Computed values

Q: What does PBEsol+D3(BJ) give for monoclinic HgLi$_2$SiS$_2$Se$_2$ in C2 (remark: doubtful: it includes the strain energy of another functional's geometry)?
A: The energy of formation is -0.82 eV/atom.

Task: estimate the vdW-DF-C09 result for Ga3Al3P4Sb2 in Pmm2 (remark: doubtful: it includes the strain energy of another functional's geometry).
Answer: energy of formation -0.33 eV/atom

Q: What does SCAN give for orthorhombic PbAg$_2$SiS$_2$Se$_2$ in Fmm2 (remark: doubtful: it includes the strain energy of another functional's geometry)?
A: The energy of formation is -0.43 eV/atom.

Task: estimate the AM05 result for tetragonal GaNi$_5$As in P4/mmm (remark: doubtful: it includes the strain energy of another functional's geometry).
Answer: energy of formation -0.26 eV/atom

Q: What does r2SCAN give for MgLaCu2 in P63/mmc (remark: doubtful: it relaxed to a cell whose proportions differ from the given one's by over 8%)?
A: The energy of formation is -0.16 eV/atom.

Task: estimate the AM05 result for hexagonal SnSc$_4$C$_2$Sb in P$\bar{6}$m2 (remark: doubtful: it includes the strain energy of another functional's geometry).
Answer: energy of formation -0.74 eV/atom

Q: What does LAK give for orthorhombic Al$_2$InBSb$_4$ in Amm2 (remark: doubtful: it includes the strain energy of another functional's geometry)?
A: The energy of formation is 0.07 eV/atom.

Task: estimate the optB86b-vdW result for orthorhombic In$_4$GaP$_4$Bi in Imm2.
Answer: energy of formation -0.12 eV/atom

Q: What does HSE06 give for Y3AuZn2 in P-3m1?
A: The energy of formation is -0.57 eV/atom.

Task: estimate the SevenNet-0 (machine-learned potential) result for orthorhombic NiIrCoAl in Pmmm (remark: doubtful: it relaxed to a cell whose proportions differ from the given one's by over 8%).
Answer: energy of formation -0.34 eV/atom

Q: What does LDA give for tetragonal ordered In$_{0.375}$Ga$_{0.625}$Sb in I$\bar{4}$m2?
A: The energy of formation is -0.11 eV/atom.

Q: What does SCAN give for cubic HfCa$_6$O$_8$ in Fm$\bar{3}$m (remark: doubtful: it includes the strain energy of another functional's geometry)?
A: The energy of formation is -3.43 eV/atom.

Q: What does HSE06 give for orthorhombic HfTiCN in Pmm2 (remark: doubtful: it includes the strain energy of another functional's geometry)?
A: The energy of formation is -0.80 eV/atom.

Q: What does PET-OMat-S (machine-learned potential) give for tetragonal MoYGe in P4/nmm?
A: The energy of formation is -0.50 eV/atom.

Q: What does rev-vdW-DF2 give for trigonal Sr$_2$SCl$_2$ in P$\bar{3}$m1?
A: The energy of formation is -2.51 eV/atom.

Q: What does LDA give for rhombohedral Sn$_3$AsO$_4$F$_3$ in R3 (remark: doubtful: it includes the strain energy of another functional's geometry)?
A: The energy of formation is -1.92 eV/atom.